{"formula": "HNEtMe adsorbed on α-cristobalite SiO2(101) with 4.9 single silanols per nm²", "case": "undissociated, 0.61 molecules/nm²", "xc": "r²SCAN+rVV10", "remark": "at best metastable, as a reacted form is lower in r2SCAN+rVV10", "shortest hydrogen bond (O-H···N, from the surface's H to the acceptor) [Å]": 1.43, "largest change in C-N bond length on adsorption [Å]": 0.019}
{"formula": "antipolar orthorhombic ZrO2 (space group Pbca) with substitutional niobium at 12.5% of cation sites and charge-compensating vacancies at 3.12% of cation sites", "case": "stress-free, Zr27Nb4O64 SQS supercell, one configuration", "xc": "r²SCAN+rVV10", "volume per cation site [Å³]": 33.23}
{"formula": "one Ne atom on free-standing monolayer 1H-MoS2 with O in place of one S of the upper face", "xc": "rev-vdW-DF2 on r²SCAN+rVV10 geometries", "remark": "r2SCAN+rVV10 missed its lab check on the few such cases measured; bonds of the sheet break open; new bonds form within the sheet; assumes that the spin changes freely; partly strain, at r2SCAN+rVV10's lattice constant", "barrier to pass through the sheet from its physisorption well on the upper side [eV]": 8.48}
{"formula": "C11b MoSi2", "xc": "HSE06 hybrid DFT", "remark": "not checked against measurements", "ballistic conductance per area (across the (001) plane) [×10¹⁵ S/m²]": 0.0920, "ballistic conductance per area (across the (100) plane) [×10¹⁵ S/m²]": 0.0914, "ballistic conductance per area (across the (110) plane) [×10¹⁵ S/m²]": 0.0961, "ballistic conductance per area (across the (101) plane) [×10¹⁵ S/m²]": 0.103, "ballistic conductance per area (across the (111) plane) [×10¹⁵ S/m²]": 0.101, "ballistic conductance per area (mean over all planes) [×10¹⁵ S/m²]": 0.103}
{"formula": "SiO2/Si3N4 stack (structure 2)", "case": "mean line of the regular O atoms inside the amorphous SiO2 in a stack", "xc": "HSE06 ΔSCF", "remark": "one small model of the interface", "core-level O 1s binding energy (from the valence band maximum of amorphous Si3N4, calibrated to one measured line) [eV]": 531.26}
{"formula": "a Si vacancy near the interface of SiO2 on the polar faces of 4H-SiC", "case": "0.7 Å into the 4H-SiC from interface 1, the Si face, (0001), of 4H-SiC against SiO2, at a site bonded to 3 C + 1 O", "xc": "r2SCAN meta-GGA", "remark": "one site in one model; the defect moves or rebonds away from this site; includes a wider rearrangement of the stack; the same calculation in HSE06 missed its lab check", "transition level above valence band of 4H-SiC (+2/+1) [eV]": 0.62, "transition level above valence band of 4H-SiC (+1/0) [eV]": 1.85}
{"formula": "Cu3Au", "sg": "Pm-3m", "case": "superlattice intrinsic stacking fault on (111), with a shift of 1/3[-1-12], under 3% tensile strain along the plane's normal, counting the work against that constant stress", "xc": "PBEsol on r²SCAN geometries", "remark": "the same calculation in r2SCAN missed its lab check", "fault energy [mJ/m²]": 47.4}
{"formula": "reaction AsI3(g) + e⁻ → AsI2⁻(g) + I(g)", "xc": "B2GP-PLYP-D3(BJ)//ωB97X-D3(BJ)", "remark": "not checked against measurements; a ground state's spin is unsure", "thermochemical threshold energy at 0 K [eV]": -0.12}